DFT results

## tin antimonide (SnSb) (#53), 4/4 superlattice
HSE06 results
electronic density of states near the Fermi level (within about 0.4 eV): 0.419 states/eV per atom

## Sc4Ru2LiCu (P4/nmm), 2 + 2 superlattice
PBEsol results
electronic density of states near the Fermi level (within about 0.4 eV): 0.580 states/eV per atom
polycrystalline shear modulus in the Voigt-Reuss-Hill approximation: 39.97 GPa
aggregate Young's modulus Y (VRH): 107.0 GPa
ν (Hill average): 0.338
longitudinal wave speed cL in a polycrystal: 5.348 km/s
S-wave velocity of the polycrystalline material: 2.645 km/s

## HgAg3Mg2 (#164)
HSE06 results
electronic density of states near the Fermi level (within about 0.4 eV): 0.228 states/eV per atom

## Rh2Ti (#12)
r2SCAN results
electronic density of states near the Fermi level (within about 0.4 eV): 0.706 states/eV per atom

## AuCoCaSiGe (#44), 1/1 superlattice
r2SCAN results
electronic density of states near the Fermi level (within about 0.4 eV): 0.409 states/eV per atom
spin polarization near EF: -9.39 %
maximum local spin moment: 1.519 Bohr magnetons

## Pt2Mo-type Ni2Mo
HSE06 results
electronic density of states near the Fermi level (within about 0.4 eV): 0.464 states/eV per atom
polycrystalline shear modulus in the Voigt-Reuss-Hill approximation: 109.0 GPa
aggregate Young's modulus Y (VRH): 287.0 GPa
ν (Hill average): 0.316
longitudinal wave speed cL in a polycrystal: 6.387 km/s
S-wave velocity of the polycrystalline material: 3.312 km/s

## bcc tantalum
rSCAN results
electronic density of states near the Fermi level (within about 0.4 eV): 1.301 states/eV per atom

## FeMnNi2 (#123), 1/1 superlattice
r2SCAN-L results
remark: not the ground state
electronic density of states near the Fermi level (within about 0.4 eV): 1.089 states/eV per atom
spin polarization near EF: 16.26 %
maximum local spin moment: 2.785 Bohr magnetons

## PtIrNb2Si2 (#14), 2/2 superlattice
PBEsol results
electronic density of states near the Fermi level (within about 0.4 eV): 0.475 states/eV per atom
polycrystalline shear modulus in the Voigt-Reuss-Hill approximation: 118.2 GPa
aggregate Young's modulus Y (VRH): 306.5 GPa
ν (Hill average): 0.296
longitudinal wave speed cL in a polycrystal: 5.883 km/s
S-wave velocity of the polycrystalline material: 3.167 km/s

## InAgAuCu (#11), 2/2 superlattice
PBEsol results
electronic density of states near the Fermi level (within about 0.4 eV): 0.316 states/eV per atom

## Sn2Pd3Ni3 (#25), 1/1 superlattice
TPSS results
electronic density of states near the Fermi level (within about 0.4 eV): 0.720 states/eV per atom

## ZrNiCuAl (P-3m1)
HSE06 results
electronic density of states near the Fermi level (within about 0.4 eV): 0.387 states/eV per atom